First-principles data

CaRh2Si (Pnma), (010) surface by r2SCAN => surface energy σ 1.30 J m-2
PtBrCl (R-3m), (10-10) surface by r2SCAN+rVV10 => surface energy σ 0.17 J m-2
Hf2AlC MAX phase, (20-21) surface by r2SCAN => surface energy σ 2.09 J m-2
calcium magnesium oxide (Pnma), (103) surface by r2SCAN => surface energy σ 1.38 J m-2
Zr4PdCu3 (Pmm2), (110) surface by r2SCAN => surface energy σ 1.68 J m-2
W3Cr5 (Amm2), (211) surface, no spin by PBEsol => surface energy σ 3.69 J m-2
ordered W0.5Mo0.5Si2 (P4/mmm), (101) surface by r2SCAN => surface energy σ 2.32 J m-2
GaAl4Sb5 (R3m), (11-23) surface by r2SCAN => surface energy σ 0.73 J m-2
Nb4SiC2 (P63/mmc), (10-11) surface by r2SCAN => surface energy σ 2.31 J m-2
ScZr2Ga2 (P4/mbm), (201) surface by r2SCAN => surface energy σ 1.70 J m-2
CdGa4As4Se (R3m), (11-23) surface by r2SCAN (remark: may be polar) => surface energy σ 0.76 J m-2
NdMgCu4 (F-43m), (210) surface by r2SCAN => surface energy σ 1.39 J m-2
lead(II,IV) oxide (Pbam), (210) surface by r2SCAN => surface energy σ 0.29 J m-2
CaBiTaO5 (P1), (21-1) surface by r2SCAN => surface energy σ 0.84 J m-2
SrPb7Ti12O32 (Cm), (11-2) surface by r2SCAN+rVV10 => surface energy σ 0.67 J m-2
Ca4MnO5 (I4/m), (001) surface by r2SCAN+U => surface energy σ 0.76 J m-2